Ti(CH3NCH2) adsorbed on Si-terminated C49-TiSi2(021) (axes a < c < b); rev-vdW-DF2; shortest Ti-Si distance (adsorbate Ti, surface Si) 2.54 Å; minimum Ti(ads)-Ti(surf) bond distance 2.84 Å; shortest C-Si distance (adsorbate C, surface Si) 1.94 Å; d<sub>max</sub>(C-H) within the adsorbate 1.11 Å; Ti-N bond length of the adsorbed species 1.92 Å; d<sub>max</sub>(C-N) within the adsorbate 1.46 Å